Calculated properties

[HSE06] LiMgSeH [R-3m]: density = 2.520 g/cm³, mean NN distance = 2.201 Å, lattice parameter along the a axis = 3.962 Å, c lattice constant = 32.34 Å, mean radius of the first coordination shell around the magnesium site = 1.819 Å